First-principles data

Q: What does r2SCAN+D3(BJ)-ATM give for Al2Ga2GeO8 [C2/m] (remark: doubtful: it includes the strain energy of another functional's geometry)?
A: The formation energy referenced to the C2/m phases of Ga4GeO8 and Al4GeO8 is 11.54 meV per atom.